SnCd$_{4}$Se$_{5}$ (I4/mmm, tetragonal) by r²SCAN -> lowest optical phonon at the zone centre (negative if imaginary) 34.33 cm⁻¹
Rb2NbCl3F (Immm) by HSE (remark: without LO-TO splitting) -> highest zone-center phonon frequency 385 cm-1
Zn$_{5}$AlV$_{2}$ (C222, orthorhombic) by GGA-PBEsol -> formation energy 0.08 eV/atom
Al$_{7}$P$_{2}$As$_{3}$Sb$_{2}$ (R3m, rhombohedral) by r²SCAN -> mean electron effective mass 0.35 m_e
AlTa (P4/nmm, tetragonal) by HSE12s+SOC -> theoretical band gap 0.00 eV; vs measured: AlTa (phase not stated): band gap 0 eV (metallic, no gap)
La3ZnCd2 (P4/mmm) by GGA-PBEsol -> density 7.120 g/cm³, mean distance to the nearest neighbour 3.261 Å, lattice constant a 3.785 Å, lattice constant c 11.51 Å, mean distance from the Cd site to its 14 nearest neighbours 3.553 Å
Ca$_{2}$BaSeO$_{6}$ (R-3, rhombohedral) by PBE0 -> elastic constant C44 42.46 GPa, highest zone-centre vibration of the computed cell 716.2 cm⁻¹, energy of mixing from Ba3SeO6 and Ca3SeO6 in the R-3 structure 92.99 meV/atom, Poisson's ratio (Hill average) 0.300, longitudinal speed of sound in a polycrystal 6.047 km/s, transverse speed of sound in a polycrystal 3.232 km/s
Zn$_{5}$CuPt$_{2}$ (I4/mmm, tetragonal) by r²SCAN -> density of states within about 0.2 eV of the Fermi level 0.298 states/eV per atom
AuZrMgLi (F-43m, cubic) by PET-OMAD-S+D3(BJ) (machine-learned potential) -> bulk modulus 101 GPa
LiLa$_{5}$S$_{8}$ (I-4, tetragonal) by SCAN (remark: doubtful) -> hole mass (harmonic mean over directions) 1.013 m_e
Ga2Al2N3P (Cmm2) by GGA-PBEsol (remark: without LO-TO splitting) -> highest zone-center phonon frequency 593 cm-1
HgSr (Pm-3m, cubic) by PET-OMAD-S (machine-learned potential) -> longitudinal speed of sound in a polycrystal 2.647 km/s, transverse speed of sound in a polycrystal 1.518 km/s, elastic Debye temperature 161.6 K
SnSr$_{4}$Te$_{5}$ (I4/mmm, tetragonal), +0.75% uniaxial strain parallel to [001] by DD-RSH-CAM -> theoretical band gap 1.21 eV
In4Al3GaO12 (P-1) by HSE -> volume 9.9 Å³/atom
Cs3AgMoWO8 (P3m1), on the lattice of Cs3NaMoWO8 by GGA-PBEsol -> lowest optical phonon at the zone centre (negative if imaginary) 28.16 cm⁻¹
GaInMg$_{2}$Ba (Fmm2, orthorhombic) by MS0 -> volume 27.8 Å³/atom
Zr2VMo3N6 (P312) by PET-OMat-S (machine-learned potential) -> elastic constant C44 215.6 GPa, Poisson's ratio (Hill average) 0.240, longitudinal speed of sound in a polycrystal 8.188 km/s, transverse speed of sound in a polycrystal 4.790 km/s, elastic Debye temperature 719.6 K
Ti2SbP (P63/mmc) by HSE -> density of states within about 0.2 eV of the Fermi level 0.281 states/eV per atom
Mg$_{2}$SSe (P-4m2, tetragonal), (100) biaxial strain, ε = +0.5% by PET-MAD-S 1.6 (machine-learned potential) -> mean lattice thermal conductivity at 300 K 21.29 W/(m K), lattice thermal conductivity across the c axis at 300 K 22.96 W/(m K), lattice thermal conductivity along the c axis at 300 K 17.94 W/(m K), mean lattice thermal conductivity at 300 K with a single isotope of each element 22.93 W/(m K)
Li$_{4}$SrBa (Immm, orthorhombic) by r2SCAN+rVV10 -> formation energy 0.05 eV/atom
Sc6CuAuIn4 (I4/mmm), +1.5% biaxial strain in the (001) plane by GGA-PBEsol -> lowest optical phonon at the zone centre (negative if imaginary) -29.12 cm⁻¹
Nb$_{7}$Ta (P4/mmm, tetragonal), in the TaW$_{7}$ lattice by HSE -> lowest optical phonon at the zone centre (negative if imaginary) 107.7 cm⁻¹
GaAg$_{2}$Ti (P6$_{3}$/mmc, hexagonal) by SevenNet-l3i5 (machine-learned potential) -> volume 17.6 Å³/atom
carbon (C) (Fd-3m, cubic), +2.4% uniaxial strain parallel to [111] by LDA -> lowest optical phonon at the zone centre (negative if imaginary) 1247 cm⁻¹, mean electronic relative permittivity 5.811, long-wavelength refractive index (mean over directions) 2.411, birefringence (extraordinary less ordinary index) 0.063; vs measured: unstrained C (diamond, Fd-3m): electronic permittivity 5.5 (table mostly at 300 K), refractive index 2.4 (293 K); unstrained C (graphite, P63/mmc): size of the birefringence 0.5 (single crystal)
chlorine (Cl) (Cmce, orthorhombic) by BLYP+D3 -> theoretical smallest direct gap 1.943 eV
Pb$_{2}$Ru (I4/mcm, tetragonal), external pressure of 6 GPa by r²SCAN (remark: without LO-TO splitting) -> highest zone-center phonon frequency 199 cm-1
rhombohedral TlSnI₃ (R3̄) by HISS -> volume 47.9 Å³/atom
1T-niobium diselenide (P-3m1, trigonal), external pressure of 2 GPa by rVV10 (remark: without LO-TO splitting) -> highest zone-center phonon frequency 295 cm-1
Ca2OsO6 (P-3), on the lattice of Sr2OsO6 by GGA-PBEsol (remark: doubtful) -> static dielectric constant 37.9
Ti$_{2}$N$_{2}$O (I4/mmm, tetragonal), in the Zr$_{2}$N$_{2}$O lattice by HSE -> theoretical smallest direct gap 2.147 eV
MgCdSeTe (I212121) by r²SCAN -> mean electron effective mass 0.17 m_e
NbW$_{2}$Ta$_{2}$ (I4mm, tetragonal) by HSE12s -> density of states within about 0.2 eV of the Fermi level 0.814 states/eV per atom